With r2SCAN+U, we obtain for the (101) surface of MgNi2(BO3)2 in Pnnm a surface energy of 0.86 J/m².

Calculations on Sc$_{3}$Hf$_{6}$Co$_{8}$ intermetallic in P4/m, no. 83 with DFT-r2SCAN yield a volume of 16.2 Å³ per atom.

Calculations on a (101)-oriented surface of ThSiS$_{4}$ in I4$_{1}$/a, no. 88 with DFT-PBEsol yield a surface energy of 0.35 J/m².

With r2SCAN+rVV10, we obtain for GdSnI$_{8}$O$_{23}$Cl in P1, no. 1 a density of 5.18 g/cm³, an energy above competing phases of 30 meV/atom and a cohesive energy of 3.26 eV/atom.

Calculations on Li$_{3}$CuHgZnSnSiS$_{8}$ in P1, no. 1 with DFT-r2SCAN yield a density of 3.80 g/cm³, an energy above competing phases of 12 meV/atom and a cohesive energy of 3.52 eV/atom.

With DFT-r2SCAN, we obtain for K8Tl3MgTaO3F12 in I4mm a formation energy of -2.79 eV per atom.

Calculations on the sodium barium oxide Na$_{2}$BaO$_{2}$ in P$\bar{3}$m1, no. 164 with DFT-r2SCAN yield a calculated band gap of 3.39 eV.

With r2SCAN+rVV10, we obtain for the cesium scandium oxide CsSc$_{3}$O$_{5}$ in C2/m, no. 12 a volume of 15.3 Å³ per atom.

Calculations on Na2TiMoO6 in C2, no. 5 (element: Li) with derived from the filling of voids (a learned potential's choice of filling) yield a capacity on filling it with Li of 92 mAh/g.

With DFT-r2SCAN, we obtain for a neutral V$_{\mathrm{Ga}}$ center in gallium iridium selenide Ga$_{2}$Ir$_{3}$Se$_{4}$ in P2$_{1}$/c, no. 14 (Ga-rich regime) a formation energy of 3.34 eV.

Calculations on CaCd(AsO$_{4}$)(OH) in Pnnm, no. 58 with DFT-r2SCAN yield a volume of 15.0 Å³ per atom.

With HSE06, as a correction to r2SCAN+rVV10, we obtain for the (111) surface of Ba2ZnTeO6 in Fm-3m (against: water) (remark: about 1.4 eV more on a face of like energy) an ionisation energy by HSE06 of 5.77 eV and an electron affinity by HSE06 of 3.06 eV.

Calculations on the potassium scandium boride KSc$_{8}$B$_{12}$ in Pmma, no. 51 with DFT-PBEsol yield a calculated band gap of 0.00 eV.

With DFT-HSE06, we obtain for NaPb2NdTi4O12 in Pm (remark: 4f levels left out) a calculated band gap with spin-orbit coupling of 3.34 eV.

With DFT-HSE06, we obtain for MgHgS2 in I-42d a calculated least direct gap of 2.26 eV.

Calculations on the strontium zinc telluride SrZnTe$_{2}$ in Pnma, no. 62 with r2SCAN+rVV10 yield a net magnetic moment of 0.00 μB per atom.

Calculations on Rh$_{9}$(NH$_{3}$)$_{2}$(AsS)$_{9}$ in P2$_{1}$, no. 4 with DFT-HSE06 yield a calculated least direct gap of 1.33 eV.

Calculations on Ca3CdO4 in C2/m with DFT-r2SCAN yield a density of 4.55 g/cm³, an energy above competing phases of 0 meV/atom and a cohesive energy of 5.08 eV/atom.

Calculations on the nickel indium gallium nitride Ni$_{8}$In$_{3}$GaN$_{2}$ in P2$_{1}$/m, no. 11 with DFT-r2SCAN yield a net magnetic moment of 0.00 μB per atom.

Calculations on a (100)-oriented surface of thallium actinium tungsten oxide TlAcW$_{2}$O$_{8}$ in I$\bar{4}$, no. 82 with DFT-r2SCAN yield a surface energy of 0.68 J/m².

Calculations on La$_{3}$Mg$_{3}$HfTaO$_{12}$ in Ia$\bar{3}$, no. 206 with DFT-r2SCAN yield a shear modulus of 74 GPa and a Young's modulus of 188 GPa.

With r2SCAN+rVV10, we obtain for Bi3Se2S2 in C2/m a formation energy of -0.29 eV per atom.

Calculations on the thorium hafnium nitride ThHf$_{2}$N$_{4}$ in Pnma, no. 62 with DFT-HSE06 yield a calculated band gap of 1.03 eV.

Calculations on Ni on Cu's site in CuMg2AlTe4 in I-4 with the study of a defect (r2SCAN+rVV10, against HSE06's band edges) yield a defect's formation energy in mid-gap, under the growth that favours it of 0.87 eV.